DFT results

m-HfO2, N(O) defect, on the O site with 3 Hf neighbours at a mean 2.08 Å, net spin 1 μB at charge +2 and 0 μB at charge +1, in a metastable form at charge +1
functional: HSE
remark: it has rearranged away from the named sites; one charge is never the lowest (negative U); the host also self-traps holes; such energies were too low in their lab check
vertical emission energy for recombination of a valence band hole with the defect in charge state +1: 0.35 eV
vertical excitation energy from the VBM to the defect level, initial charge state +2: 3.40 eV